According to rev-vdW-DF2, the reaction Ta((CH3)3CN)(N(CH3)2)3* → Ta(N(CH3)2)3* + (CH3)3CN* on N-terminated ε-TaN(10-11) (remark: a much lower path may exist) has a Ta-N distance in the transition state (breaking bond) of 2.70 Å, a magnitude of the transition state's imaginary frequency (rigid slab) of 69 cm-1, a net Bader charge on the adsorbate in the transition state of -0.21 e and a zero-point correction to the forward barrier of -0.06 eV.